DFT results

| crystal | symmetry | case | method | binding energy per atom relative to free atoms [eV atom⁻¹] | measured |
|---|---|---|---|---|---|
| MoB-type tungsten monoboride | - | - | DFT-r2SCAN | 7.46 | cohesive energy = 7.73 eV per atom (tetragonal, atomization energy from thermochemical data at 298 K) |
| tantalum pentachloride | C2/m | structure relaxed with r2SCAN+rVV10 | diffusion Monte Carlo | 3.97 | - |
| alpha-zirconium | P63/mmc | - | DFT-r2SCAN | 5.68 | cohesive energy = 145.5 kcal/mol, or 6.309 eV per atom (α, A3, heat of sublimation at 298 K) |
| CaTiSiO5 | C2/c | - | r²SCAN+rVV10 | 6.65 | - |